First-principles data

| formula | space group | case | functional | remark | net spin moment of the cell [μB] | largest spin moment on one atom [μB] |
|---|---|---|---|---|---|---|
| W4Se5Te3 | P3m1 | arsenic incorporated on the tellurium sublattice (site 2 of 3), 1/9 substitution | vdW-DF-cx | doubtful | 0.001 | 0.000 |
| MgZn3Te4 | Pmm2 | antimony incorporated on the zinc sublattice (site 2 of 2), 1/12 substitution | PBE+rVV10L+U | - | 0.999 | 0.222 |